Simulation summary

bare Cu(111), reaction C2H5S2* → C2H5S* + S* at a full inhibitor layer of 1,2-ethanedithiol (bound by ethanedithiol → C2H5S2* + ½ H2; 6.1 per nm²), 1.48 nm² cell; r2SCAN+rVV10 (remark: a surface atom is also pulled from its site); QTAIM charge of the reacting Cu atom at the transition state: 0.47 e; QTAIM charge of the reacting C atom at the transition state: -0.13 e; QTAIM charge of the reacting S atom at the transition state: -0.58 e